When the (010) surface of Ta2VO6 (C2/m) (3.7 Å film) is calculated with HSE06, the mean nearest-neighbor separation is 1.861 Å, the slab thickness between the outermost nuclei is 2.222 Å and the min. internuclear distance is 1.801 Å.

We ran r2SCAN on a (11-20)-oriented ZnNiPd2Sc4 surface (R-3m) (t_film = 4.6 Å) and found that its mean nearest-neighbor separation is 2.579 Å, its slab thickness between the outermost nuclei is 2.475 Å and its min. internuclear distance is 2.528 Å.

We ran PBEsol on a (11-20)-oriented NiRhTi2Sb2 surface (R3m) (t_film = 6.3 Å) and found that its mean nearest-neighbor separation is 2.503 Å, its slab thickness between the outermost nuclei is 4.612 Å and its min. internuclear distance is 2.409 Å.

When a (100)-oriented HfNi2Ge2 surface (P4/nmm) (t_film = 7.5 Å) is calculated with r2SCAN, the mean nearest-neighbor separation is 2.390 Å, the slab thickness between the outermost nuclei is 6.121 Å and the min. internuclear distance is 2.277 Å.

We ran r2SCAN on the (11-20) surface of La2Pt3PdSn2 (P3m1) (11.5 Å film) and found that its mean nearest-neighbor separation is 2.782 Å, its slab thickness between the outermost nuclei is 9.322 Å and its min. internuclear distance is 2.649 Å.

We ran PBEsol on a (100)-oriented GaCeO3 surface (Pnma) (t_film = 8.2 Å) and found that its mean nearest-neighbor separation is 2.040 Å, its slab thickness between the outermost nuclei is 7.329 Å and its min. internuclear distance is 1.916 Å.

When the (11-20) surface of Cs3RbK2Sb2 (P3m1) (15.4 Å film) is calculated with PBEsol, the mean nearest-neighbor separation is 3.652 Å, the slab thickness between the outermost nuclei is 14.07 Å and the min. internuclear distance is 3.374 Å.

We ran r2SCAN on a (10-10)-oriented GaCu2Zr surface (P6_3/mmc) (t_film = 7.2 Å) and found that its mean nearest-neighbor separation is 2.510 Å, its slab thickness between the outermost nuclei is 5.788 Å and its min. internuclear distance is 2.406 Å.

When a (100)-oriented Sr3SeTe2 surface (Immm) (t_film = 9.1 Å) is calculated with HSE06, the mean nearest-neighbor separation is 3.111 Å, the slab thickness between the outermost nuclei is 7.217 Å and the min. internuclear distance is 2.995 Å.

When a (11-20)-oriented In2Cu2AgNi surface (P3m1) (t_film = 4.4 Å) is calculated with r2SCAN, the mean nearest-neighbor separation is 2.548 Å, the slab thickness between the outermost nuclei is 2.774 Å and the min. internuclear distance is 2.397 Å.

When a (100)-oriented Ni4Fe surface (C2/m) (t_film = 10.7 Å) is calculated with PBEsol, the mean nearest-neighbor separation is 2.409 Å, the slab thickness between the outermost nuclei is 9.694 Å and the min. internuclear distance is 2.375 Å.

We ran r2SCAN on the (10-10) surface of Hf6CuAs2 (P-62m) (12.7 Å film) and found that its mean nearest-neighbor separation is 2.707 Å, its slab thickness between the outermost nuclei is 11.09 Å and its min. internuclear distance is 2.591 Å.

We ran r2SCAN on a (100)-oriented Ga3V4Ta surface (Immm) (t_film = 8.5 Å) and found that its mean nearest-neighbor separation is 2.541 Å, its slab thickness between the outermost nuclei is 7.270 Å and its min. internuclear distance is 2.279 Å.

When a two-dimensional crystal of CoSeBr (C2/m) (3-layer) is calculated with r²SCAN+rVV10, the mean nearest-neighbor separation is 2.370 Å, the z_max − z_min of the atomic positions is 14.61 Å and the avg. interlayer spacing is 5.891 Å.

When a (10-11)-oriented Bi6Ca8Sr surface (R-3) (t_film = 14.8 Å) is calculated with PBEsol, the mean nearest-neighbor separation is 3.137 Å, the slab thickness between the outermost nuclei is 14.01 Å and the min. internuclear distance is 2.992 Å.

When a (100)-oriented AlCuPt2 surface (I4/mmm) (t_film = 8.0 Å) is calculated with r2SCAN, the mean nearest-neighbor separation is 2.592 Å, the slab thickness between the outermost nuclei is 6.109 Å and the min. internuclear distance is 2.560 Å.

When a two-dimensional crystal of ScGeBiTe4 (R3m) (2-layer) is calculated with rev-vdW-DF2, the mean nearest-neighbor separation is 2.965 Å, the z_max − z_min of the atomic positions is 24.56 Å and the avg. interlayer spacing is 13.84 Å.

When a (110)-oriented InPd2Zr surface (P4/mmm) (t_film = 7.2 Å) is calculated with r2SCAN, the mean nearest-neighbor separation is 2.773 Å, the slab thickness between the outermost nuclei is 4.896 Å and the min. internuclear distance is 2.691 Å.

When a (100)-oriented Sc4GeS3 surface (I4/mmm) (t_film = 13.1 Å) is calculated with r2SCAN, the mean nearest-neighbor separation is 2.594 Å, the slab thickness between the outermost nuclei is 11.08 Å and the min. internuclear distance is 2.516 Å.

When a sheet of RuTlOCl4 (C2/m) (2 layers) is calculated with r²SCAN+rVV10, the mean nearest-neighbor separation is 2.302 Å, the z_max − z_min of the atomic positions is 8.963 Å and the avg. interlayer spacing is 5.676 Å.

When a (10-10)-oriented Al4MgSr surface (P6/mmm) (t_film = 12.0 Å) is calculated with r2SCAN, the mean nearest-neighbor separation is 2.791 Å, the slab thickness between the outermost nuclei is 10.73 Å and the min. internuclear distance is 2.585 Å.

When the (101) surface of Au5Sn4 (I4/m) (11.3 Å film) is calculated with PBEsol, the mean nearest-neighbor separation is 2.757 Å, the slab thickness between the outermost nuclei is 9.582 Å and the min. internuclear distance is 2.713 Å.

We ran PBEsol on a (010)-oriented FeSeO surface (P2_1/c) (t_film = 10.3 Å) and found that its mean nearest-neighbor separation is 1.939 Å, its slab thickness between the outermost nuclei is 11.54 Å and its min. internuclear distance is 1.816 Å.

When a two-dimensional crystal of SnWS2Se2 (Cm) (1-layer slab) is calculated with r²SCAN+rVV10, the mean nearest-neighbor separation is 2.485 Å, the z_max − z_min of the atomic positions is 3.216 Å, the unit-cell parameter a is 3.371 Å and the cell parameter along the b axis is 6.463 Å.

When the (110) surface of Ti3CrRu4 (P4/mmm) (6.4 Å film) is calculated with r2SCAN, the mean nearest-neighbor separation is 2.584 Å, the slab thickness between the outermost nuclei is 4.383 Å and the min. internuclear distance is 2.524 Å.

We ran PBEsol on a (001)-oriented film of Al2Cr (approximately 12 Å thick, with Ga on the outermost Al sites) and found that its mean nearest-neighbor separation is 2.653 Å, its z_max − z_min of the atomic positions is 9.956 Å and its nearest-neighbor distance between a substituted site and the rest of the film is 2.716 Å.

When the (10-10) surface of Ti2PtAl3 (P63/mmc) (4.5 Å film) is calculated with PBEsol, the mean nearest-neighbor separation is 2.543 Å, the slab thickness between the outermost nuclei is 3.204 Å and the min. internuclear distance is 2.462 Å.

We ran r2SCAN on the (100) surface of CaPtPdGa2 (P4/nmm) (8.2 Å film) and found that its mean nearest-neighbor separation is 2.604 Å, its slab thickness between the outermost nuclei is 6.531 Å and its min. internuclear distance is 2.470 Å.

When a (110) film of LiNi2Si (about 10 Å thick, with Cd for the outermost Li) is calculated with PBEsol, the mean nearest-neighbor separation is 2.359 Å, the z_max − z_min of the atomic positions is 9.534 Å and the nearest-neighbor distance between a substituted site and the rest of the film is 2.604 Å.

We ran HSE06 on the (11-20) surface of Ba2SeTe (R-3m) (14.3 Å film) and found that its mean nearest-neighbor separation is 3.268 Å, its slab thickness between the outermost nuclei is 12.30 Å and its min. internuclear distance is 3.175 Å.

When a (110)-oriented Pd2RuHf3 surface (P4/mmm) (t_film = 9.0 Å) is calculated with r2SCAN, the mean nearest-neighbor separation is 2.720 Å, the slab thickness between the outermost nuclei is 7.026 Å and the min. internuclear distance is 2.617 Å.

When a (101)-oriented CuAu-type IrNb surface (t_film = 6.9 Å) is calculated with r2SCAN, the mean nearest-neighbor separation is 2.707 Å.